DFT results

HSE gives silver replacing magnesium in MgO (charge +2, spin 1/2, about D4h symmetry, nucleus: Mg with 6 O at 2.05 to 2.17 Å, 3.03 Å from the atom with the most spin, mean of 8 alike) (remark: the isotropic part lacks core polarization) an A_iso(²⁵Mg) of 0.74 MHz and an anisotropic ²⁵Mg hyperfine coupling constant b (A∥ = a + 2b) of -0.09 MHz.